compound; symmetry; case; method; result
Hf1 Lu1 O6 Ta1; P4₂nm, #102; -; r2SCAN+D3(BJ)-ATM; "lowest optical phonon at the zone centre (negative if imaginary) 67.00 cm⁻¹; mean electronic relative permittivity 4.499; long-wavelength refractive index (mean over directions) 2.121; birefringence (extraordinary less ordinary index) 0.102"
Br1 Cu1 K2; Cmcm, #63; -; PET-MAD-S 1.6 (machine-learned potential); lowest optical phonon at the zone centre (negative if imaginary) 34.96 cm⁻¹
C1 Ge5 Si2; P3m1, #156; -; HISS; lowest optical phonon at the zone centre (negative if imaginary) 67.78 cm⁻¹
Cu2 In1 Mg3; P4/mmm, #123; -; PBEsol; lowest optical phonon at the zone centre (negative if imaginary) 58.36 cm⁻¹
Ba1 Cu2 Ge1 S3 Se1; P1, #1; -; r2SCAN+D3(BJ); lowest optical phonon at the zone centre (negative if imaginary) 24.81 cm⁻¹
Br1 I5 K2 Mn1; I4mm, #107; constrained to the Rb₂MnI₅Br lattice; PBEsol; lowest optical phonon at the zone centre (negative if imaginary) -26.76 cm⁻¹
Ca1 O3 Pd1; C2/m, #12; -; PBEsol; "lowest optical phonon at the zone centre (negative if imaginary) -98.28 cm⁻¹; mean electronic relative permittivity 6.239; long-wavelength refractive index (mean over directions) 2.498"
F5 Ga1 K2; P4/mmm, #123; -; HSE06; lowest optical phonon at the zone centre (negative if imaginary) 51.29 cm⁻¹
CaPbSeO6; P312; -; HSE06; lowest optical phonon at the zone centre (negative if imaginary) 85.86 cm⁻¹
As1 Sc1 Te1 Y1; R3m, #160; -; PET-OMat-S (machine-learned potential); lowest optical phonon at the zone centre (negative if imaginary) 111.1 cm⁻¹
TaV2SiC4; P3m1; -2% biaxial strain in the (10-10) plane; r2SCAN; lowest optical phonon at the zone centre (negative if imaginary) 77.49 cm⁻¹
Au1 Cd1 Ni2; P4/mmm, #123; uniaxially strained by +1% along [100], zero transverse strain; r2SCAN; lowest optical phonon at the zone centre (negative if imaginary) 82.23 cm⁻¹
Mn6 N1; P3̄1m, #162; -; HSE06; lowest optical phonon at the zone centre (negative if imaginary) 128.0 cm⁻¹
scandium tantalate (ScTaO₄); I4̄m2, #119; -0.75% axial strain in the [001] direction; PET-OMAD-S (machine-learned potential); "lowest optical phonon at the zone centre (negative if imaginary) 106.5 cm⁻¹; mean lattice thermal conductivity at 300 K 12.59 W/(m K); lattice thermal conductivity across the c axis at 300 K 16.70 W/(m K); lattice thermal conductivity along the c axis at 300 K 4.373 W/(m K); mean lattice thermal conductivity at 300 K with a single isotope of each element 12.59 W/(m K)"
Ca1 Li2 O4 Ti1; I4̄2m, #121; -; BEEF-vdW; lowest optical phonon at the zone centre (negative if imaginary) 172.0 cm⁻¹
ZrRh2Au; P4/mmm; -; HSE06; lowest optical phonon at the zone centre (negative if imaginary) 120.1 cm⁻¹
Pt3Cd; Pm-3m; -; PBEsol; lowest optical phonon at the zone centre (negative if imaginary) 115.6 cm⁻¹
hafnium germanate (HfGeO₄); I4₁/a, #88; +2.4% equibiaxial strain in (001); r2SCAN; "lowest optical phonon at the zone centre (negative if imaginary) 138.6 cm⁻¹; mean electronic relative permittivity 4.405; long-wavelength refractive index (mean over directions) 2.099; birefringence (extraordinary less ordinary index) -0.073"
chalcopyrite copper gallium diselenide; I4̄2d, #122; +1.6% axial strain in the [100] direction; HSE06; lowest optical phonon at the zone centre (negative if imaginary) 63.41 cm⁻¹
InGa5As5Sb; P3m1; -; PBEsol; lowest optical phonon at the zone centre (negative if imaginary) 31.77 cm⁻¹
Cu6 Ge1 Pd1; P6̄m2, #187; -; MACE-MPA-0 (machine-learned potential); lowest optical phonon at the zone centre (negative if imaginary) 87.31 cm⁻¹
Y6Co4NiPd; I4/mmm; +2.4% uniaxial strain along [100], other dimensions held; PET-OMat-S (machine-learned potential); lowest optical phonon at the zone centre (negative if imaginary) 57.90 cm⁻¹
sodium indate (NaInO₂); R3m, #160; -; PBEsol; "lowest optical phonon at the zone centre (negative if imaginary) 112.7 cm⁻¹; mean lattice thermal conductivity at 300 K 9.434 W/(m K); lattice thermal conductivity across the c axis at 300 K 11.66 W/(m K); mean lattice thermal conductivity at 300 K with a single isotope of each element 9.440 W/(m K)"
Cl4 Cu1 In2; C2/m, #12; -; rVV10; lowest optical phonon at the zone centre (negative if imaginary) -29.33 cm⁻¹
In1 Y2 Zn1; P4/mmm, #123; uniaxially strained by +2.4% along [001], zero transverse strain; r2SCAN; lowest optical phonon at the zone centre (negative if imaginary) 97.63 cm⁻¹
Al1 As2 In3 Sb2; C2, #5; pressure: 0.5 GPa; SevenNet-l3i5 (machine-learned potential); lowest optical phonon at the zone centre (negative if imaginary) 46.38 cm⁻¹
Al2 La3; Immm, #71; -; r2SCAN; lowest optical phonon at the zone centre (negative if imaginary) -42.24 cm⁻¹
Ag1 Sb1 Sn1; F4̄3m, #216; -; PET-OMat-S+D3(BJ) (machine-learned potential); lowest optical phonon at the zone centre (negative if imaginary) 69.42 cm⁻¹
Cr1 Ta5; P3̄m1, #164; -; HSE03; lowest optical phonon at the zone centre (negative if imaginary) 101.4 cm⁻¹
Ca1 Cu3 Mg2; P4/mmm, #123; -; PBEsol; lowest optical phonon at the zone centre (negative if imaginary) 91.21 cm⁻¹
Cu1 Pb1 Rh1 Ti1; F4̄3m, #216; -; HSE06; lowest optical phonon at the zone centre (negative if imaginary) 107.7 cm⁻¹
HfTi2Li3; P4/mmm; -; r2SCAN; lowest optical phonon at the zone centre (negative if imaginary) 81.06 cm⁻¹